DFT results

| Crystal | Symmetry | Functional | Cell volume per atom [Å3/atom] |
|---|---|---|---|
| TaNb$_{4}$Se$_{2}$S$_{2}$ | C2/m, no. 12 | r2SCAN | 18.0 |
| AgPbI$_{3}$ | Cmc2$_{1}$, no. 36 | r²SCAN+rVV10 | 39.4 |